Simulation summary

With r²SCAN+U+rVV10, we obtain for C10H32CoN6O16S2 [P-1] an electron DOS effective mass of 10 m₀, an effective DOS Nc (T = 300 K) of 8e+20 cm^-3, an energy separation to the next conduction band of the same spin of 0.06 eV, an exchange splitting between the conduction band minima of the two spin channels of 0.00 eV, an effective hole mass of 42 m₀ and a density of states effective mass of holes of 8.6 m₀. With DFT (r2SCAN), we obtain for Lu11Y5O24 [C2] an electron DOS effective mass of 0.48 m₀, an effective DOS Nc (T = 300 K) of 8.3e+18 cm^-3, an energy separation to the next conduction band of 0.65 eV, an effective hole mass of 4.3 m₀, a density of states effective mass of holes of 5.7 m₀ and a 300 K effective density of valence-band states NV of 3.5e+20 cm^-3. With r²SCAN+rVV10, we obtain for C10H18P2Pb [C2/c] an electron DOS effective mass of 0.98 m₀, an effective DOS Nc (T = 300 K) of 2.4e+19 cm^-3, an energy separation to the next conduction band of 0.53 eV, an effective hole mass of 1.3 m₀, a density of states effective mass of holes of 2.3 m₀ and a 300 K effective density of valence-band states NV of 8.8e+19 cm^-3. With DFT (r2SCAN), we obtain for Eu2BiVO6 [Cmc21] an electron DOS effective mass of 5.7 m₀, an effective DOS Nc (T = 300 K) of 3.4e+20 cm^-3, an energy separation to the next conduction band of the same spin of 0.01 eV, an exchange splitting between the conduction band minima of the two spin channels of 0.42 eV, an effective hole mass of 13 m₀ and a density of states effective mass of holes of 5.6 m₀.